Computed values

With r²SCAN+rVV10, we obtain for glassy AlSrLaOxNy (Al:Sr:La = 62:25:13, O:N = 80:20) (remark: a learned potential made the glass) a dens. of 4.000 g/cc, an E of 102 GPa, a mean number of nearest neighbours around a cation of 5.03, a mean bond length ⟨d⟩ of 2.190 Å and an energy of formation ΔEf of -2.88 eV per atom.
With r²SCAN+rVV10, we obtain for glassy SiCaAlOxNy (Si:Ca:Al = 57:22:21, O:N = 79:21) (remark: a learned potential made the glass) a dens. of 2.766 g/cc, an E of 95.8 GPa, a mean number of nearest neighbours around a cation of 4.55, a mean bond length ⟨d⟩ of 1.924 Å and an energy of formation ΔEf of -2.70 eV per atom.